With r2SCAN meta-GGA, we obtain for interstitial H at the coincidence interface of C54 TiSi2(001) with Si-terminated 3C-SiC(111) (one solute atom per 0.59 nm², matched at 3:7 surface cells, rotated by 10.7°, SiC strained by 1.6% and 1%, with a the shortest axis and c the longest) (remark: not checked against measurements; an idealized interface, with no sites tried inside the SiC) a free-surface segregation energy from an interstitial site in bulk TiSi2 (negative if bound) (solute on the TiSi2 fracture surface) of -0.90 eV.